DFT results

loss of one Cl atom from adsorbed SiCl3CH3 to the surface, forming SiCl2CH3* and Cl*, on Si-terminated NiSi2(111)
functional: r2SCAN+rVV10//rev-vdW-DF2
remark: not checked against measurements
ΔE of reaction with adsorbates at infinite separation: -1.02 eV

the reaction SiI3OCH(CH3)2* → CH3CH(CH3)O* + SiI3* on Si-terminated C54-TiSi2(111)
functional: RPBE//rev-vdW-DF2
remark: not checked against measurements
ΔE of reaction with adsorbates at infinite separation: -0.38 eV

Ru(0001), with a quarter layer of O in hcp hollows (2×2), reaction aniline → NHPh* + H* (by N-H scission, with the H going to the surface's O), 1.01 nm² cell
functional: rev-vdW-DF2//r2SCAN+rVV10
remark: not checked against measurements
adsorbed-product state energy with respect to the isolated reactants: -0.84 eV

H-covered Ge(110) surface, apart from the reacting sites, reaction SnCl4(g) → SnCl3* + Cl* (dissociative adsorption) at two bonded surface atoms (bare Ge and bare Ge), slab model with a 1.36 nm² lateral cell
functional: HSE06-D3(BJ)//r2SCAN+rVV10
remark: not checked against measurements
reaction energy ΔE, separated reactants → product: -2.69 eV

amorphous SiO2 with 4.1 Si-CH3 per nm², etch step (*O)3Si(CH3) + HF(g) + HF(g) → (*O)2SiF(CH3) + *OH + HF(g) (HF breaking the Si-O back bond, with a second HF as the proton's relay), at the Si that starts bonded to O at 1.61, O at 1.64, O at 1.66 and C at 1.84 Å, whose 1.66 Å bond breaks, 1.45 nm² cell
functional: HSE06-D3(BJ)//r2SCAN+rVV10 with a ωB97M-V cluster correction
remark: not checked against measurements; may include the release of crowding strain; one patch of a glass that a learned potential made; one site of one small amorphous model
ΔE_rxn with reactants and products at infinite separation: -1.58 eV
energy of the adsorbed products relative to the separated reactants: -1.92 eV

loss of one F atom from adsorbed SiF2 to the surface, forming SiF* and F*, on Si-terminated Mo5Si3(110)
functional: r2SCAN+rVV10//rev-vdW-DF2
remark: not checked against measurements
ΔE of reaction with adsorbates at infinite separation: 0.52 eV

cyclo[CCCH2CH2CCH(O)CH2CH2]_ads → cyclo[CCCH2CH2CH(O)CCHCH2]_ads + H_ads at the iridium (211) surface
functional: optB88-vdW//rev-vdW-DF2
remark: not checked against measurements
ΔE of reaction with adsorbates at infinite separation: -0.54 eV

surface reaction WOCl_ads → WO_ads + Cl_ads on single-crystal W(110)
functional: optB88-vdW//rev-vdW-DF2
remark: this method puts whole depositions too far uphill
ΔE of reaction with adsorbates at infinite separation: 0.61 eV